## indium sesquioxide (In₂O₃) [Cmc2₁, No. 36]
DD-PBE0 results
computed minimum direct band gap: 3.781 eV
experiment: In2O3 (Ia-3): optical gap 3.7 eV

## In4 Te4 Zr1 [P1̄, No. 2]
DFT (PBEsol) results
longest In–X distance (X = first-shell neighbor): 3.843 angstrom

## Hf2TiRu [P4/mmm], -0.75% biaxial strain in the (001) plane
r2SCAN meta-GGA results
cell volume per atom: 18.1 Å^3/atom

## Fe1 In1 Mn6 O2 [Fm3̄m, No. 225]
r2SCAN meta-GGA results
E_f: -0.52 eV per atom

## Hf2 S5 Se1 Sn1 [P3m1, No. 156], (0001) in-plane biaxial strain of +3%, no out-of-plane cell relaxation
TASK results
computed energy gap: 1.53 eV

## Cd3 Se1 Te2 [Immm, No. 71]
HSE06 hybrid DFT results
computed energy gap: 0.00 eV

## Cd1 Cu1 Na1 S2 [P3m1, No. 156], at 6 GPa
TASK results
electron effective mass: 0.28 m_e

## Al1 Y1 Zn1 [P6₃/mmc, No. 194]
r2SCAN meta-GGA results
cell volume per atom: 20.7 Å^3/atom

## BFN (Ba₂FeNbO₆) [Fm3̄m, No. 225]
HSE06 hybrid DFT results
remark: not the ground state
magnetization M: 0.50 Bohr magnetons per atom

## O1 Pb1 Te1 Zn1 [P6₃mc, No. 186]
MACE-MPA-0 (machine-learned potential) results
cell volume per atom: 24.5 Å^3/atom

## C₁₇H₂₂B₁₀ [P1̄, No. 2], at 2 GPa
DFT-LDA results
electron effective mass: 3.52 m_e

## Ni5GaP [P4/mmm], +1.6% biaxial strain in the (100) plane
r2SCAN meta-GGA results
D(E) averaged from about 0.2 eV below to about 0.2 eV above EF: 0.178 states/eV per atom
energy difference ΔE with respect to the unstrained lattice: 5.309 meV per atom
⟨σ∥⟩ (tension positive): 4.545 GPa